First-principles data

Task: estimate the SG4 result for the Y3NiSn5(10-10) surface (P-62m) (thickness t = 13.3 Å).
Answer: work function Φ 3.21 eV

Q: What does r²SCAN give for the Sc8RuCu2(110) surface (C2/m) (thickness t = 8.9 Å)?
A: The work function Φ is 3.17 eV.

Q: What does HSE12s give for the MoRuAl(110) surface (I4mm) (thickness t = 4.2 Å) (remark: doubtful)?
A: The work function Φ is 4.76 eV.

Task: estimate the GGA-PBEsol result for a film, in (110) orientation, of Y3Zn2Ga (around 8 angstroms thick, outermost gallium swapped out for aluminum).
Answer: work function Φ 3.73 eV

Task: estimate the TASK result for the full-Heusler TiRu2Ge(110) surface (thickness t = 10.6 Å).
Answer: work function Φ 3.89 eV

Task: estimate the r²SCAN result for the EuPtGe(001) surface (P2_13) (thickness t = 6.5 Å).
Answer: work function Φ 3.63 eV

Task: estimate the GGA-PBEsol result for the Pt4Cu(101) surface (I4/m) (thickness t = 9.8 Å).
Answer: work function Φ 5.26 eV

Task: estimate the r2SCAN+D3(BJ) result for a two-dimensional (2D) nanosheet of Ta2NbMo2S10 (Cm) (1-layer-thick film).
Answer: work function Φ 6.04 eV

Task: estimate the GGA-PBEsol result for the Zr3Co2Cu(110) surface (P4/mmm) (thickness t = 9.0 Å).
Answer: work function Φ 3.81 eV

Task: estimate the r2SCAN-L result for the ScPtGe(001) surface (Pnma) (thickness t = 14.8 Å).
Answer: work function Φ 3.44 eV

Task: estimate the HSE result for the Y2PtGa2(010) surface (C2/m) (thickness t = 6.4 Å).
Answer: work function Φ 3.82 eV

Q: What does GGA-PBEsol give for the NiAu8(001) surface (I4/mmm) (thickness t = 4.0 Å)?
A: The work function Φ is 5.47 eV.